{"formula": "ferroelectric orthorhombic HfO2", "case": "Ta-H pair (Ta(Hf)–H(i)), q = -2, point group C1", "xc": "r2SCAN", "length of the defect's H-Ta bond [angstrom]": 1.778, "net integrated spin magnetization [μB]": 0}